| Formula | Symmetry | Case | Functional | Remark | Result |
|---|---|---|---|---|---|
| amorphous phase of In-Ga-Zn-O with 1:2:1 cation stoichiometry | - | O atom (bonded to 2 In, 1 Ga and 1 Zn; 3.49 Å from the defect) at interstitial H (charge -1; as a hydroxyl; nearest metals In at 2.5 Å, Zn at 2.6 Å, In at 2.7 Å, In at 2.7 Å and Zn at 2.8 Å) | LAK on r2SCAN geometries | such values missed their lab check; a learned potential made the glass; it may ionize in a larger cell; metals trap two of the electrons, and in HSE06 such forms are almost never as stable as charge +1; includes a lasting rearrangement of the glass; the sign means little, as η is near 1 | nuclear quadrupole coupling constant C_Q of ¹⁷O 2.46 MHz |
| bixbyite In2O3 | #206 | Zn at the In position complexed with N at the O position, charge -1, spin 1/2, on the In site with 6 O at a mean 2.19 Å, about C1 symmetry, nucleus: N with 3 In at 2.11 to 2.16 Å, part of the defect and with the most spin | DFT-HSE06 | - | p-projected spin magnetization within the atom's PAW sphere 0.558 electrons |